Calculated properties

## added Sr atom in a-InGaZnO4, q = +2 e, averaged over the simulation cells
DD-PBE0 on r2SCAN geometries results
remark: not checked against measurements; a learned potential made the glass
ΔE‡ for 10 Å migration from the lowest-energy site: 3.22 eV

## anatase TiO2:La (4 La replacing Ti, 2 O vacancies, 8-formula-unit cell), lowest-energy configuration found, relaxed to zero stress, space group P21/c
r2SCAN+rVV10 results
remark: not checked against measurements; the anatase cell is probably only metastable; the anatase cell is partly reconstructed
min(a, b, c): 3.740 angstrom
middle value of the three lattice constants: 4.030 angstrom
longest unit-cell edge: 11.834 angstrom
volume per formula unit: 44.16 Å3
largest atomic shift from an ideal position: 1.62 angstrom

## porous organosilica glass (SiCOH) with Me/Si = 2/3 (simulation cell: Si27C18O45H54), reaction Si-O + H2O → Si-OH + H-O of one molecule with one Si-O bond, single site picked for low TS energy, d(Si–O) = 1.61 Å, attacked Si coordination 4 O, leaving O coordination 2 Si, ∠Si–O–Si = 148°, results at the TS
r2SCAN+rVV10 results
remark: the glass is a bond-switching model
imaginary frequency ωi of the unstable mode in an otherwise rigid glass: 907 cm-1
separation between the Si under attack and the departing O: 1.91 angstrom
separation between the Si under attack and the incoming molecule's O: 1.80 angstrom
separation between the incoming molecule's O and the transferred H: 1.18 angstrom
distance between the leaving-group oxygen and the transferring hydrogen: 1.25 angstrom

## AlMe3 adsorbed on hydroxylated monoclinic HfO2(-111), with 2.3 terminal OH, 2.3 bridging OH and 2.3 H2O per nm², molecularly adsorbed at 0.76 per nm²
RPA@PBEsol//r2SCAN+rVV10 results
remark: not checked against measurements; counts from the monomer, though the vapour can be largely dimers; a bond of the surface opens
adsorbate binding energy Eb (more negative = stronger binding): -1.35 eV

## amorphous oxide with a metal composition of In:Ga:Zn = 5:1:6, O atom (bonded to 2 In, 1 Ga and 1 Zn at 1.95 to 2.33 Å), pristine structure from quench run 2
DFT-r2SCAN results
remark: such values missed their lab check; a learned potential made the glass
C_Q(¹⁷O): -1.04 MHz
ηQ: 0.47

## wurtzite AlN with Y on 8.33% of the cation sites, (0001) film at -1% biaxial strain, one quasi-random Al44Y4N48 cell
r2SCAN+rVV10 results
remark: not checked against measurements
open-circuit LA velocity along c, vL^D: 10.29 km/s

## glassy SiO2, one Ar atom, at one cell's limiting aperture, a ring window of 9 Si and 9 O atoms, centered 2.57 Å from the closest atom of the undeformed glass, nearest contact Ar–O 2.78 Å
rev-vdW-DF2 on r2SCAN+rVV10 geometries results
remark: not checked against measurements; a learned potential made the glass
activation energy for permeation, from the gas phase to the top of the easiest path through the glass: 0.26 eV
migration barrier from the lowest-energy site to the highest saddle point on the most favorable path through the glass: 0.48 eV

## non-crystalline InGaZnO4, Ga atom (bonded to 4 O; 3.67 Å from the defect) at an O vacancy holding one H (charge -1; as H on metal; the missing O was bonded to 1 In, 1 Ga and 1 Zn; nearest metals In at 1.6 Å, Ga at 1.7 Å, Zn at 2.5 Å, Zn at 2.7 Å and Ga at 3.7 Å)
DFT-r2SCAN results
remark: such values missed their lab check; a learned potential made the glass; metals trap two of the electrons, and in HSE06 such forms are almost never as stable as charge +1
⁷¹Ga quadrupolar coupling constant C_Q: -13.2 MHz
ηQ: 0.68

## otherwise H-saturated Si(110), reaction SbCl3(g) → SbCl2* + Cl* (dissociative adsorption) at two bonded surface atoms (bare Si and bare Si), 1.25 nm² surface cell
r2SCAN+rVV10 results
ZPE contribution to the overall reaction energy, from the separated reactants to the product: 0.05 eV

## In-O bond breaking by H2SO4(aq) in In2O3 modeled as an In(OH)2(H2O)-OIn(OH)2(H2O) cluster, 1 M pre-complexed etchant, +3 explicit H2O, new metal-ligand bond forms first
r2SCAN-D4/SMD//B3LYP-D4 results
remark: this method missed its lab check; the change with temperature is unreliable; the metal has fewer neighbors than in many solids, so may react far more easily than its film; the metal may hold too few waters; ωB97M-V's barriers on metals are below measured ones; forms with a further bridge, which can be much lower, were left out
log₁₀(k_TST/s⁻¹) per bond (80 °C, [preassociated etchant] = 1 M): 4.7
log₁₀(k_TST/s⁻¹) per bond (160 °C, [preassociated etchant] = 1 M): 6.1

## homoepitaxial W adatom on W(100)
DFT-PBEsol results
remark: the same calculation in r2SCAN+rVV10 missed its lab check on barriers; probably depends on the cell's size
adatom migration barrier for hopping in the most favourable direction: 1.920 eV
Ea (exchange mechanism, adatom with surface atom): 2.009 eV

## elementary step CCO* → C2* + O* on O-covered Rh(111) with 7.9 preadsorbed O atoms per nm², surface cell area 1.01 nm²
harmonic transition-state theory on optB88-vdW//rev-vdW-DF2 results
remark: the same calculation in rev-vdW-DF2 missed its lab check on clean surfaces' barriers; the layer rearranges into a higher form than its reference, and a lower one may exist; the search may have missed a lower arrangement of the layer
log10(k1/s⁻¹), forward step, T = 200 °C: -26.5
log10(k1/s⁻¹), forward step, T = 300 °C: -19.8
log10(k1/s⁻¹), forward step, T = 400 °C: -15.1
base-10 logarithm of the per-site reverse rate constant in s⁻¹ at 300 °C and unit coverages: 6.2

## reaction MoH2Cp2* → MoH2(Cp)* + (Cp)* on Mo(110) precovered with 4.6 H per nm², surface cell area 1.75 nm²
rev-vdW-DF2 results
remark: this method missed its lab check on clean surfaces' barriers; the clean surface was searched harder than the layer; the clean surface's value is doubtful
ETS(covered) − ETS(clean), both relative to the gas phase: 0.09 eV

## an N dangling bond (backed by three Ga) near the interface of Al2O3 on Al0.25Ga0.75N(0001), 1.2 Å into the Al0.25Ga0.75N from interface 2, the N face, (000-1), of Al0.25Ga0.75N against Al2O3
DFT-HSE06 results
remark: one site in one model
total spin magnetic moment (q = 0): 1 μB
closest-neighbor bond length of the N atom, to Ga, charge state 0: 1.941 angstrom
intrinsic atomic orbital charge, N atom, q = 0: -0.57 e
largest atomic Hirshfeld spin population, on N, charge state 0: 0.77 μB

## monolayer α-In2Se3, at +4% biaxial strain, in a form that is polar, but stacked as AbBaC, on the polar form's lattice
r2SCAN+rVV10 results
remark: not checked against measurements
energy relative to the polar form: 3.38 meV per 5-atom cell

## wurtzite ZnO with 4.17% Li and 4.17% Sc on the cation sublattice, stress-free, Zn44Li2Sc2O48 SQS supercell, one configuration
DFT-r2SCAN results
remark: not checked against measurements
static dielectric constant perpendicular to c at fixed strain: 8.69
clamped static relative permittivity along the c axis: 9.78